Computed values

RuMgO<sub>4</sub> [P2/c, monoclinic]; optB86b-vdW; density of electronic states g(E) within roughly 0.4 eV on either side of the Fermi level 0.637 states/eV per atom
La2NiAgZn [P21/m]; r2SCAN; lattice parameter along the a axis 7.375 angstrom; unit-cell parameter b 4.549 angstrom; unit-cell parameter c 7.593 angstrom; theoretical density 7.189 g cm⁻³; mean NN distance 2.674 angstrom; β angle of the conventional unit cell 112.4 °
Ni<sub>2</sub>Cu<sub>2</sub>ScLa [P-3m1, trigonal]; PBEsol; density of electronic states g(E) within roughly 0.4 eV on either side of the Fermi level 0.658 states/eV per atom; ΔE<sub>mix</sub> vs. P6/mmm LaScCu<sub>4</sub> and P6/mmm LaScNi<sub>4</sub> -7.965 meV atom⁻¹
Ti2ZnN [P63/mmc], V substituting for Ti, 1 in 16; LDA (remark: doubtful: it includes the strain energy of another functional's geometry); ΔE<sub>sub</sub> 0.70 eV
dinickel silicide [Pmmn, orthorhombic]; PBEsol+DMFT; largest persistent d-electron local moment in the paramagnet 0.048 μB; maximum instantaneous local moment of a d shell 0.978 μB; quasiparticle mass renormalisation 1.252
ZnWO4 [P2/c], Pd substituting for Zn, 1 in 4; mBEEF; theoretical largest E<sub>g</sub> near the Fermi energy 0.966 eV; theoretical HOMO-LUMO gap 0.966 eV
cadmium oxide(110) surface [I4/mcm, tetragonal], film thickness 10.8 Å; PBEsol; ionization energy 4.87 eV
Cd<sub>4</sub>MgS<sub>3</sub>Te<sub>2</sub>(100) surface [I-4m2, tetragonal], film thickness 4.3 Å; HSE06; theoretical minimum vertical band gap 2.398 eV
Ru<sub>2</sub>YGeC [Cmcm, orthorhombic]; MACE-MPA-0 (machine-learned potential); formation energy per atom -0.51 eV per atom
CaMg6Y2 [P-31m], neutral Mg interstitial, 54-atom cell; r2SCAN+rVV10; density of electronic states g(E) within roughly 0.4 eV on either side of the Fermi level 0.780 states/eV per atom
NiCeSb<sub>2</sub> [P4/nmm, tetragonal], neutral Ni vacancy (VNi), 32-site supercell; AM05; density of electronic states g(E) within roughly 0.4 eV on either side of the Fermi level 2.710 states/eV per atom
Zn2V3O8 [C2/m]; HSE06; theoretical HOMO-LUMO gap 1.832 eV; maximum local spin moment 0.866 μB